CuCrHfSe$_4$ [No. 10], +2% [001] uniaxial strain; PET-OMat-S (machine-learned potential); volume 21.1 Å³ per atom
TiSSe [P63mc]; rev-vdW-DF2; volume 20.8 Å³ per atom
MgZnO$_2$ [No. 156], -1.5% (0001) biaxial strain; rigid-ion Morse (force field); volume 11.7 Å³ per atom
Cd$_2$SnGeAs$_4$ [No. 39]; r2SCAN; volume 27.1 Å³ per atom